Calculated properties

[ωB97M-V//ωB97X-D3(BJ)] bimolecular gas-phase insertion step SiCl2 + IrCl(CO)3 → Ir(SiCl3)(CO)3 (remark: this method missed its lab check on transition metals' reaction enthalpies): enthalpy change from reactants to products at 298 K = -210.8 kJ mol⁻¹, reaction free energy ΔG at 100 °C and 1 bar = -144.4 kJ mol⁻¹, reaction free energy ΔG at 200 °C and 1 bar = -125.9 kJ mol⁻¹, reaction free energy ΔG at 300 °C and 1 bar = -107.5 kJ mol⁻¹, reaction free energy ΔG at 400 °C and 1 bar = -89.2 kJ mol⁻¹
[r2SCAN-D4//ωB97X-D3(BJ)] gas-phase protolysis Ru(EtCp)(dmpd) + HCOOH → Ru(EtCp)(HCOO) + Hdmpd, Hdmpd: 2,4-dimethyl-1,3-pentadiene, dmpd: 2,4-dimethylpentadienyl (remark: the same calculation in ωB97M-V missed its lab check on transition metals' reaction enthalpies): enthalpy change from reactants to products at 298 K = 113.3 kJ mol⁻¹
[CCSD(T)//PBE0-D3(BJ)] the gas-phase reaction BH2(NEt2) → BH3 + EtN=CHMe (remark: not checked against measurements): reaction enthalpy change, ΔH_rxn (298 K) = 233.3 kJ mol⁻¹
[PW6B95-D3(BJ)//ωB97X-D3(BJ)] IrF5 + SiCl3F abstraction channel of the gas-phase IrF6 + SiCl3 reaction (remark: the same calculation in ωB97M-V missed its lab check on transition metals' reaction enthalpies; a ground state's spin is unsure; strong spin-orbit coupling is left out): enthalpy change from reactants to products at 298 K = -313.4 kJ mol⁻¹
[r2SCAN+rVV10//PBE0-D3(BJ)] gas-phase reaction BH2OH → BHO + H2 (remark: not checked against measurements): molar enthalpy of reaction at 298 K = 47.0 kJ mol⁻¹
[PBE0-D3(BJ)//ωB97X-D3(BJ)] homogeneous gas reaction in which Rh(CH2CHCH2)(CO)2 oxidatively adds Si2H6 to afford Rh(CH2CHCH2)(SiH3)2(CO)2 (remark: the same calculation in ωB97M-V missed its lab check on transition metals' reaction enthalpies): enthalpy change from reactants to products at 298 K = -60.1 kJ mol⁻¹
[PBE0-D3(BJ)//ωB97X-D3(BJ)] Cl + Al(CH3)2Cl → HCl + Al(CH2)(CH3)Cl (abstraction, gas phase): enthalpy change from reactants to products at 298 K = -20.5 kJ mol⁻¹
[ωB97M(2)//PBE0-D3(BJ)] gas-phase reaction Co(MeCp)2 + H2 → Co(MeCp)H + MeCpH (remark: not checked against measurements; far from the other functionals; a ground state's spin is unsure): reaction enthalpy change, ΔH_rxn (298 K) = 295.1 kJ mol⁻¹